DFT results

When CaBi2O6Te (space group R3) is calculated with r2SCAN shifted to the HSE06 gap, the static refractive index n(0) is 2.26, the high-frequency dielectric constant ε_∞ is 5.09, the refractive index at 589 nm is 2.35, the birefringence in the long-wavelength limit is 0.117, the birefringence value (Δn) at λ = 589 nm is 0.140 and the Abbe no. is 17.